DFT results

orthorhombic CrFeMgO4 (Imma) by r2SCAN+U -> bulk modulus divided by modulus of rigidity 2.39, longitudinal speed of sound 7.99 km s⁻¹, S-wave velocity V_S 4.14 km s⁻¹, mean sound velocity v_m 4.64 km s⁻¹, Debye temperature θ_D 628 K, κ_min 1.9 W/m-K
ScRh3As2 (C2/m) by r²SCAN -> 3d-projected local density of states at the Fermi level per eV per scandium atom 0.35, 4d-projected local density of states at the Fermi level per eV per rhodium atom 0.36, 4s-projected local density of states at the Fermi level per eV per arsenic atom 0.019, 4p-projected local density of states at the Fermi level per eV per arsenic atom 0.16
SrV4O10 (P-1) by r2SCAN+U -> absolute difference between majority- and minority-spin VBM energies 1.89 eV, E_CBM(opposite spin) − E_CBM 0.18 eV
orthorhombic CrSr2N3 (Cmcm) by r²SCAN -> N(E_F) 0.33 per eV per atom
monoclinic Cu2BiF6 (C2/m) by r²SCAN -> elastic modulus c46 5.5 GPa
triclinic TiK2RbCl6 (P1) by r2SCAN+U+rVV10 -> effective mass of holes at 16° to the ac-plane normal 14 mₑ, hole effective mass at 16° from [10−1] 28 mₑ
triclinic VMnBiO5 (P-1) by r2SCAN+U -> average electron effective mass 3.10 mₑ
orthorhombic HgSr2Sb2 (Cmc21) by r2SCAN+rVV10 -> average net Bader charge per Sr atom 1.41 e, average net Bader charge per Hg atom -0.38 e, average net Bader charge per Sb atom -1.22 e